Calculated properties

crystal; system; functional; remark; result
low-quartz SiO2(0001) with 9.7 geminal silanols per square nanometre, in which 6.3 OH per square nanometre have been exchanged for Cl; one impact of a neutral 50 eV Ar atom, incident along the normal, on a line that passes 1.52 Å from Cl 0.7 Å above the top and 1.33 Å from O 2.2 Å below the top, slab at 0 K; r2SCAN molecular dynamics; "the total energy wasn't well conserved; one trajectory, not a mean"; "kinetic energy of the remaining atoms at the end of the simulation (447 fs) 9.77 eV; potential energy change at the end of the simulation (447 fs) 12.19 eV; time-integrated power lost through damping to the surrounding solid at the end of the 447 fs trajectory 29.09 eV"
Pb-substituted perovskite SrTiO3 (6 Pb on Sr sites per 8 formula units); one quasi-random cell, stress-free, space group P4mm, pseudocubic axes a ≤ b ≤ c; DFT (LDA); "not checked against measurements; omits the quantum motion that keeps real SrTiO3 non-polar; includes local shifts around the defects"; "mean polar displacement Δ_Ti along a 0.000 Å; average polar displacement of Ti along b 0.000 Å; polar displacement parallel to c averaged over titanium sites 0.219 Å"